Computed values

P_Si–H complex near the interface between SiO2 and the polar faces of 4H-SiC, 5.8 Å from the SiO2/4H-SiC(0001) Si-face interface (interface 1), on the 4H-SiC side / r²SCAN (remark: one site in one model; shallow levels aren't counted; the passivant doesn't stay bonded at the defect) / most stable defect charge state at the valence-band edge of 4H-SiC 2 e / most stable charge state when E_F lies at the CBM of 4H-SiC 0.00 e